First-principles data

compound, space group, case, theory, remark, result
NH2 adlayer on the Co/Si-terminated CoSi(100) surface, -, lateral cell area: 1.17 nm², RPBE//rev-vdW-DF2, not checked against measurements; the surface itself rearranges, mean energy of formation per adsorbate from NH3(g) and H2(g) at 8.5 per nm² 0.09 eV; mean energy of formation per adsorbate from NH3(g) and H2(g) at 10.2 per nm² 0.19 eV; mean energy of formation per adsorbate from NH3(g) and H2(g) at 11.1 per nm² 0.29 eV; mean energy of formation per adsorbate from NH3(g) and H2(g) at 11.9 per nm² 0.41 eV; mean energy of formation per adsorbate from NH3(g) and H2(g) at 15.4 per nm² 0.88 eV
cubic Ru, Fm-3m, (111) intrinsic stacking fault, r2SCAN, -, planar fault energy -611 mJ/m²; unrelaxed fault energy -502 mJ/m²
hydroxylated α-cristobalite SiO2(101) with 4.9 single silanols per nm², -, "reaction O-H* + HfCp(NMe2)3 → O-Hf(NMe2)3* + CpH (first ligand exchange), lateral cell area of 1.63 nm²", RPBE//r2SCAN+rVV10, r2SCAN+rVV10 missed its lab check on barriers; a higher saddle may lie on the way, energy barrier measured from the adsorbed state 1.16 eV; ΔE‡ measured from the infinitely separated reactants 1.55 eV
gas-phase ionizing electron–AlH(OSiH3) collision yielding AlH + SiH3O⁺ + 2e (fragment ion rearranged), -, -, CCSD(T)//ωB97X-D3(BJ), not checked against measurements, thermochemical threshold Eth(0 K) 10.50 eV
tetragonal CuAl2, I4/mcm, substitutional molybdenum impurity at the copper site, PBEsol, not checked against measurements, "formation energy relative to the most stable Mo site in the extreme Cu-rich limit, where a native defect has zero formation energy 0.92 eV; formation energy relative to the most stable Mo site in the extreme Al-rich limit, where a native defect has zero formation energy 0.00 eV; formation energy relative to the most stable Mo site, at the midpoint of the chemical potential range 0.25 eV"
the gas-phase ion-pair formation e⁻ + Ir(thd)(CO) → Ir(CO)⁻ + thd⁺ (rearranged) + e⁻, -, "thd: 2,2,6,6-tetramethyl-3,5-heptanedionato", PBE0-D3(BJ)//ωB97X-D3(BJ), not checked against measurements, thermochemical threshold Eth(0 K) 8.62 eV
"(001)-(2×1) surface of Si0.75Ge0.25 strained to silicon (−1.0%), hydrogen-terminated away from the reaction site", -, "reaction Ge2H6(g) → GeH3* + GeH3* (dissociative adsorption) at the two atoms of one dimer (bare Ge and bare Ge), lateral cell area of 2.36 nm²", r2SCAN+rVV10, not checked against measurements; one random arrangement of the alloy; other bonds change too; the product isn't quite the equation's, energy of the product relative to the separated reactants -0.67 eV
B2 ScPt, Pm-3m, r2SCAN structure, LAK, the lattice has imaginary phonons at 295 K in one or more functionals, ⟨vF⟩ 8.86 ×10⁵ m/s